First-principles data

At the DFT-PBEsol level, CoSrSi (P4/nmm) shows a lowest Γ-point phonon frequency excluding acoustic modes (imaginary reported as negative) of 94.91 cm-1.
According to DFT (r2SCAN), AgCdCl$_{3}$ (P$\bar{3}$1m) has a lowest Γ-point phonon frequency excluding acoustic modes (imaginary reported as negative) of 21.76 cm-1, an average ε$_{∞}$ of 3.557, a zero-frequency electronic refractive index (directional average) of 1.886 and an extraordinary minus ordinary refractive index of -0.121.
At the DFT (r2SCAN) level, Cu$_{2}$ScGdO$_{2}$Te$_{2}$ (P4mm) shows a lowest Γ-point phonon frequency excluding acoustic modes (imaginary reported as negative) of 42.47 cm-1.
At the PET-OMat-S (machine-learned potential) level, PdPtFeNb (I$\bar{4}$m2) shows a lowest Γ-point phonon frequency excluding acoustic modes (imaginary reported as negative) of 134.5 cm-1.